Calculated properties

a-InGaZnO4 cooled at a rate of 3 × 10¹² K/s, In atom (with a share of the trapped electrons; neighbours O at 2.20, 2.22 and 2.24 Å; nearest metal Zn at 2.96 Å; 3.88 Å from the defect) at interstitial H (charge -1; as a hydroxyl; nearest metals Zn at 2.3 Å, Ga at 2.3 Å, In at 2.5 Å, Ga at 2.8 Å and In at 2.8 Å) / r2SCAN (remark: a learned potential made the glass; it may ionize in a larger cell; metals trap two of the electrons, and in HSE06 such forms are almost never as stable as charge +1) / gain of s electrons in the atom's sphere (relative to the same atom without the defect): 0.27